At the r²SCAN+rVV10 level, the etch step *Hf + *OH + HI(g) → *Hf-I + H2O(g) (HI turning OH into H2O) on a-HfO2 with 6.7 OH/nm² (lateral cell area of 1.19 nm²) (remark: one patch of a glass that a learned potential made) shows a d(Hf–I) of the new bond in the product of 2.93 Å.